First-principles data

Hf4ZrS10 in C2/m, sheet, 2 layers
functional: MACE-MPA-0+D3(BJ) (machine-learned potential)
cleavage energy: 0.38 J/m2